Crystal & Space group & Case & Method & Remark & Result \\
\hline
wurtzite CdO & P63mc & (11-20) surface, 14.5 Å film & HISS & - & electron affinity 4.7 eV \\
Hf1 Mg2 Pt3 & P-3m1 & - & mBEEF & - & N(E) within ~0.4 eV of E$_{F}$ 0.458 states/eV per atom \\
Al2 Nb1 Ti1 & I-4m2 & substitutional silicon on the aluminum site (Si$_{\mathrm{Al}}$) (site 1 of 2), 1-in-18 replacement & r2SCAN & - & unit-cell edge length a 3.863 Å; lattice parameter c 8.769 Å; mean dopant-site bond length (CN = 12) 2.839 Å; relative change in volume per atom -0.548 % \\
RbLi2SbBr6 & R-3 & Sn substituting for Sb, 1 in 4 & r2SCAN & - & unit-cell edge length a 6.932 Å; lattice parameter c 24.88 Å; mean dopant-site bond length (CN = 6) 2.786 Å; relative change in volume per atom -0.291 % \\
Pt1 Sn1 Y1 & P31m & substitutional lanthanum on the yttrium site (La$_{\mathrm{Y}}$), 1-in-9 replacement & HSE06 & - & ΔE$_{sub}$ 0.2 eV \\
Ag3 Au8 In2 & Cmmm & (110)-oriented surface, thickness t = 21.0 Å & r2SCAN & - & surface energy 0.8 J/m2 \\
Ba2AgO4 & Fmmm & - & r2SCAN & - & unit-cell edge length a 5.883 Å; cell length b 5.887 Å; lattice parameter c 13.05 Å; ρ$_{calc}$ 6.560 g/cm^3; average nearest-neighbor distance ⟨d$_{NN}$⟩ 2.222 Å; mean separation ⟨d⟩ between silver and its 6 closest neighbors 2.070 Å \\
Cd1 Sb2 Sn1 & I-42d & (110)-oriented surface, thickness t = 4.6 Å & r2SCAN & - & electron affinity 4.3 eV \\
Mg5 O8 Zn3 & F222 & neutral oxygen vacancy (V$_{\mathrm{O}}$) (site 1 of 3), supercell size: 32 atoms & HISS & - & computed largest energy gap near the Fermi level 3.941 eV; computed highest occupied to lowest unoccupied eigenvalue gap 3.941 eV \\
Al10 Mn3 & P6$_{3}$/mmc & substitutional nickel on the aluminum site (Ni$_{\mathrm{Al}}$) (12-fold site), 1-in-20 replacement & vdW-DF2 & doubtful: it includes the strain energy of another functional's geometry & ΔE$_{sub}$ -0.1 eV \\
HfIrGe & Pnma & (100) surface, 9.7 Å film & HSE06 & - & N(E) within ~0.2 eV of E$_{F}$ 0.215 states/eV per atom \\
Zr3Ti2O5 & C2/m & - & PBEsol & - & ΔE$_{mix}$ vs. C2/m TiO and C2/m ZrO 30.62 meV/atom \\
Al3 Ni2 Si1 Ta1 Ti1 & Pmm2 & - & r2SCAN & - & ρ$_{calc}$ 6.717 g/cm^3; average nearest-neighbor distance ⟨d$_{NN}$⟩ 2.531 Å; unit-cell edge length a 3.402 Å; cell length b 3.844 Å; lattice parameter c 8.607 Å; mean separation ⟨d⟩ between aluminum and its 12 closest neighbors 2.765 Å \\
Ga2 Mn5 Zn1 & I4/mmm & (100)-oriented surface, thickness t = 3.8 Å & MACE-MPA-0 (machine-learned potential) & - & surface energy 1.6 J/m2 \\
Hf1 Nb2 S8 Zr1 & C2/m & neutral niobium-on-sulfur antisite (Nb$_{\mathrm{S}}$) (site 4 of 4), 24-atom supercell, referenced to the pure elements & rVV10 & - & ΔE$_{f}$ 3.2 eV \\
Ni2 Pt1 & - & film, in (010) orientation,, thickness: approx. 11 Å & LDA & - & work function Φ 5.5 eV \\